| formula | space group | case | functional | remark | result |
|---|---|---|---|---|---|
| ScMnSi | P4/nmm | - | SevenNet-l3i5 (machine-learned potential) | - | V/N 16 Å3/atom |
| ordered PbSr0.5Ca0.5S2 | P2/m | - | PET-MAD-S 1.6 (machine-learned potential) | - | ΔH_f -1.6 eV/atom |
| Ba3SnO4 | Pmm2 | - | DFT (PBEsol) | doubtful | ε_∞ (isotropic average) 5.885; orientationally averaged refractive index in the long-wavelength limit 2.426 |
| KAgHgS2 | P1 | - | SevenNet-0 (machine-learned potential) | - | ΔH_f -0.5 eV/atom |
| Au2InSn | Cm | - | DFT (r2SCAN) | - | V/N 23 Å3/atom |
| Mg2Ta2O7 | C2/m | - | mBJ | - | strong optical absorption onset E_onset at 10 μm⁻¹ 5.819 eV; reflectance (589 nm) 7.859 %; real refractive index (589 nm) 1.779; extinction coefficient κ (λ = 589 nm) 0.000; real refractive index (193 nm) 2.195; extinction coefficient κ (λ = 193 nm) 0.516 |
| K2MgIBr3 | Immm | at 1.5 GPa | DFT (PBEsol) | - | V/N 33 Å3/atom |
| KTiTe2 | R3m | fixed KZrTe2 cell | DFT (r2SCAN) | doubtful: the cells may be in different spin or electronic states, so their differences needn't come from the stated change | calculated band gap 0.0 eV |